DFT results

When C4H3KN2O4 [C2/c] is calculated with r2SCAN+rVV10, the G is 6.4 GPa, the Young's modulus is 17.1 GPa, the Poisson's ratio (μ) is 0.34, the mass density is 1.95 g/cm3, the K is 15.5 GPa and the A^U is 7.2.
We ran r2SCAN+U on NiTeO4 [P21/c] and found that its G is 93.2 GPa, its Young's modulus is 235 GPa, its Poisson's ratio (μ) is 0.26, its mass density is 6.29 g/cm3, its K is 159 GPa and its A^U is 1.5.
We ran r2SCAN on Cu2HgSiTeS3 [Cm, No. 8] and found that its G is 26.7 GPa, its Young's modulus is 71.0 GPa, its Poisson's ratio (μ) is 0.33, its mass density is 5.66 g/cm3, its K is 68.6 GPa and its A^U is 0.97.
We ran r2SCAN+rVV10 on TlCuTiTe3 [P21/m, No. 11] and found that its G is 17.3 GPa, its Young's modulus is 44.8 GPa, its Poisson's ratio (μ) is 0.29, its mass density is 7.16 g/cm3, its K is 34.8 GPa and its A^U is 1.7.
When CaY4In5 [P4/mmm, No. 123] is calculated with r2SCAN, the G is 23.3 GPa, the Young's modulus is 61.3 GPa, the Poisson's ratio (μ) is 0.32, the mass density is 6.00 g/cm3, the K is 55.3 GPa and the A^U is 4.7.
When Sr2Cu4GeSi3 [P-4m2, No. 115] is calculated with r2SCAN, the G is 49.1 GPa, the Young's modulus is 124 GPa, the Poisson's ratio (μ) is 0.26, the mass density is 5.55 g/cm3, the K is 86.6 GPa and the A^U is 0.16.
When C7H6CuIN4 [C2, No. 5] is calculated with r2SCAN+rVV10, the G is 7.1 GPa, the Young's modulus is 18.8 GPa, the Poisson's ratio (μ) is 0.32, the mass density is 2.48 g/cm3, the K is 16.2 GPa and the A^U is 3.4.
We ran r2SCAN+rVV10 on Al2Si4O10(O2) [P-1] and found that its G is 40.4 GPa, its Young's modulus is 97.8 GPa, its Poisson's ratio (μ) is 0.21, its mass density is 2.77 g/cm3, its K is 43.2 GPa and its A^U is 4.1.